DFT results

Formula & Theory & Remark & Activation barrier relative to the adsorbed reactant [eV] \\
\hline
cyclo[C(CH)CCCHCH(O)]* → cyclo[C(CH)CCCCH(O)]* + H* on Ir(100) & rev-vdW-DF2 & this method missed its lab check & 0.97 \\